compound	symmetry	case	functional	remark	result
alpha-aluminum(III) oxide	R3̄c	nickel at an interstitial site, defect density 1e20 cm-3, +2 charge state, 2 unpaired spins, 300 K, BTE-RTA, electron-phonon scattering not included	PBEsol (partly with r²SCAN force constants) + T-matrix and Boltzmann transport	the same calculation in r2SCAN missed its lab check on dopants that give free carriers; the defect's scattering is probably a little low; leaves out scattering by the defect's spin or reorientation	phonon frequency at 50% thermal conductivity accumulation 3.9 THz; cutoff phonon mean free path for 50% accumulation of κ_lat 57 nm
the reaction CH3CHC* → CH2CHC* + H* on Co/Si-terminated CoSi(100)	-	-	rev-vdW-DF2	-	C–H distance in the transition state, breaking bond 1.56 Å; magnitude of the TS imaginary frequency with the slab atoms held fixed 757 cm⁻¹; total net Bader charge of the adsorbed species in the TS geometry -1.59 e; zero-point energy correction to the forward activation energy -0.13 eV
gas-phase dissociative electron attachment e⁻ + Zn(nPr) → Zn + nPr⁻	-	-	B2GP-PLYP-D3(BJ)//ωB97X-D3(BJ)	not checked against measurements	thermochemical onset at 0 K 0.61 eV
dissociative ionization of gaseous Co(CO)(NO)(OH₂) to Co(NO)(OH₂)⁺ + CO + 2e⁻ by electron impact	-	-	ωB97M-V//ωB97X-D3(BJ)	not checked against measurements; spin-contaminated; a ground state's spin is unsure	thermochemical onset at 0 K 7.45 eV